Simulation summary

At the a learned potential, which relaxed it where DFT didn't level, SrCaHfO4 (space group P-421m) shows a volume, as a learned potential alone relaxes it of 14.48 Å³ per atom, a formation energy, as a learned potential alone relaxes it of -3.542 eV per atom and an energy above rivals, as a learned potential alone relaxes it of 80 meV per atom.
At the DFT (r2SCAN) level, FePdF5 (space group P-1) (start: r²SCAN) shows a band gap of the r2SCAN run from which G0W0 starts of 1.97 eV.
At the HSE06 level, K4AsI (space group I4_1/amd) shows a calculated band gap of 0.8 eV.
At the the RPA on formation and cohesion (on PBEsol's orbitals) level, Mg2NiRu3Sn2 (space group R3m) (remark: from white Sn) shows a formation energy by the RPA of -0.23 eV per atom.
At the r²SCAN level, ThIn (space group Cmcm) shows a density of 9.49 g/cm³, an energy above competing phases of 24 meV/atom, a cohesive energy of 4.56 eV/atom and a states at Fermi level of 0.84 per eV per atom.
At the r²SCAN level, Ni2ScSbO6 (space group R3) shows a shear modulus of 90 GPa and a Young's modulus of 234 GPa.
At the HSEsol level, CdB2Te4 (space group I-4) shows a volume of 25 Å³ per atom.
According to HSE06, Mg4Ni2SiO8 (space group I4/mmm) has a largest atomic moment of 1.67 μB, a magnetisation of 0.00 T and a lead of parallel spins over the best other order of -112 meV per magnetic atom.
According to r2SCAN+rVV10, GdCCl (space group C2/m) has a net moment of 0.0 μB per atom.
At the DD-r2SCANH with spin-orbit coupling level, Sr2CaBr6 (space group R-3) shows a calculated band gap of 7.1 eV.
According to r²SCAN, Lu3TlN (space group Pm-3m) has an energy of formation of -1.1 eV per atom.
According to r2SCAN+U, ferric antimonate (space group P-42_1m) has a net moment of 0.0 μB per atom.
At the HSE06 level, LiAuO2 (space group Pmna) shows a volume of 12 Å³ per atom.
At the HSE06 level, MgCdSe2 (space group Pmc2_1) shows a calculated least direct gap of 2.57 eV.
At the GGA-PBE level, CePd4Al8 (space group I4/mmm) shows a volume of 17 Å³ per atom.
According to r2SCAN+U, Sr2NiUO6 (space group R-3) has a density of 6.92 g/cm³ and an energy above competing phases of 29 meV/atom.